the study of adsorption in HSE06 (starting from r2SCAN's structures) predicts that the (001) surface of Nb4N5 (space group I4/m) has an adsorption energy of H by HSE06 of -0.13 eV. the study of adsorption in HSE06 (starting from r2SCAN's structures) gives the (001) surface of Cu5Si (space group C2/m) an adsorption energy of H by HSE06 of 0.02 eV, an adsorption energy of CO by HSE06 of -0.30 eV and an adsorption energy of H less that of CO by HSE06 of 0.32 eV. the study of adsorption in HSE06 (starting from r2SCAN's structures) gives the (31-1) surface of Y4MnS7 (space group Cm) (remark: on one of two sides that nearly tie) an adsorption energy of H by HSE06 of 1.18 eV. the study of adsorption in HSE06 (starting from r2SCAN's structures) gives the (110) surface of CaCu3Al2 (space group Cmmm) an adsorption energy of H by HSE06 of -0.52 eV, an adsorption energy of N by HSE06 of -1.10 eV and an adsorption energy of H less that of N by HSE06 of 0.58 eV. the study of adsorption in HSE06 (starting from r2SCAN+rVV10's structures) predicts that the (001) surface of Rb3VSe3S (space group Pnma) (slab: large) has an adsorption energy of H by HSE06 of -0.14 eV. the study of adsorption in HSE06 (starting from r2SCAN+rVV10's structures) gives the (10-1) surface of Nb5SbSe3 (space group Cm) (remark: on one of two sides that nearly tie) an adsorption energy of H by HSE06 of -0.06 eV. the study of adsorption in HSE06 (starting from r2SCAN's structures) predicts that the (010) surface of Cu4ZnSi2S7 (space group Cc) (slab: large) (remark: at this coverage) has an adsorption energy of H by HSE06 of -0.15 eV. the study of adsorption in HSE06 (starting from r2SCAN's structures) predicts that the (0001) surface of NaNb4C2N3 (space group R-3m) has an adsorption energy of H by HSE06 of -0.63 eV, an adsorption energy of Cl by HSE06 of -1.91 eV and an adsorption energy of H less that of Cl by HSE06 of 1.28 eV. the study of adsorption in HSE06 (starting from r2SCAN's structures) predicts that the (112) surface of Cu3Ge (space group I4/mmm) has an adsorption energy of H by HSE06 of -0.24 eV, an adsorption energy of S by HSE06 of -0.46 eV and an adsorption energy of H less that of S by HSE06 of 0.23 eV. the study of adsorption in HSE06 (starting from r2SCAN's structures) gives the (0001) surface of ZnTa4S8 (space group P63/mmc) an adsorption energy of H by HSE06 of -0.66 eV. the study of adsorption in HSE06 (starting from r2SCAN's structures) gives the (0001) surface of MnAs2O6 (space group P-31m) (slab: large) an adsorption energy of H by HSE06 of 0.66 eV. the study of adsorption in HSE06 (starting from r2SCAN+rVV10's structures) gives the (001) surface of CuInSiS4 (space group I-4) an adsorption energy of H by HSE06 of 1.43 eV. the study of adsorption in HSE06 (starting from r2SCAN's structures) predicts that the (010) surface of LiCu3ZnSi2S7 (space group Cc) (slab: large) (remark: at this coverage) has an adsorption energy of H by HSE06 of -0.19 eV. the study of adsorption in HSE06 (starting from r2SCAN's structures) gives the (001) surface of Cu5S3 (space group C2/m) (remark: on one of two sides that nearly tie) an adsorption energy of H by HSE06 of -0.23 eV. the study of adsorption in HSE06 (starting from r2SCAN's structures) predicts that the (114) surface of D023 TiAl3 has an adsorption energy of H by HSE06 of -0.59 eV, an adsorption energy of N by HSE06 of -1.66 eV and an adsorption energy of H less that of N by HSE06 of 1.07 eV. the study of adsorption in HSE06 (starting from r2SCAN's structures) predicts that the (010) surface of Zr5Pd5Cu2Au8 (space group P2/c) has an adsorption energy of H by HSE06 of -0.42 eV. the study of adsorption in HSE06 (starting from r2SCAN+rVV10's structures) gives the (102) surface of ZnIn2GeP4 (space group I-42m) (slab: large) an adsorption energy of H by HSE06 of -0.35 eV. the study of adsorption in HSE06 (starting from r2SCAN's structures) predicts that the (100) surface of rock-salt YP (slab: large) has an adsorption energy of H by HSE06 of 0.50 eV. the study of adsorption in HSE06 (starting from r2SCAN+rVV10's structures) gives the (0001) surface of Pd2V5Mo2N6 (space group P3m1) an adsorption energy of H by HSE06 of -0.45 eV. the study of adsorption in HSE06 (starting from r2SCAN's structures) gives the (010) surface of CuGaSi2P4 (space group Pc) (slab: large) an adsorption energy of H by HSE06 of -0.44 eV. the study of adsorption in HSE06 (starting from r2SCAN's structures) gives the (100) surface of irarsite (IrAsS) (space group P213) an adsorption energy of H by HSE06 of -0.59 eV. the study of adsorption in HSE06 (starting from r2SCAN's structures) predicts that the (011) surface of Cs3MoO5 (space group Ibam) has an adsorption energy of H by HSE06 of -2.80 eV. the study of adsorption in HSE06 (starting from r2SCAN's structures) gives the (010) surface of Y23Fe8SbO48 (space group P1) (slab: large) (remark: on one of two sides that nearly tie) an adsorption energy of H by HSE06 of -0.28 eV. the study of adsorption in HSE06 (starting from r2SCAN's structures) gives the (211) surface of Ni2B (space group I4/mcm) an adsorption energy of H by HSE06 of -0.68 eV, an adsorption energy of CO by HSE06 of -1.79 eV and an adsorption energy of H less that of CO by HSE06 of 1.11 eV.